First-principles data

Within PBEsol on HSE06 geometries, V_O-V_O in ordered Hf0.5Zr0.5O2 (Pc, monoclinic) (polar orthorhombic phase, Hf and Zr in alternate (001) planes, charge +1, spin 1/2, on the O site with 1 Hf and 2 Zr at a mean 2.11 Å and the O site with 2 Hf and 2 Zr at a mean 2.19 Å, about C1 symmetry, nucleus: Zr with 6 O at 2.10 to 2.21 Å, with the most spin) is found to have a quadrupole interaction constant eQV_zz/h for zirconium-91 of -57.2 MHz and a net spin within the atom's Voronoi cell of 0.237 electrons.

Within PBEsol on HSE06 geometries, Fe on Zr's site in monoclinic ZrO2 (P21/c) (charge +1, spin 5/2, about C1 symmetry, nucleus: Zr with 7 O at 2.04 to 2.29 Å, 3.15 Å from the atom with the most spin) (remark: not checked against measurements; not a gapped ground state in this method) is found to have a quadrupole interaction constant eQV_zz/h for zirconium-91 of -22.1 MHz.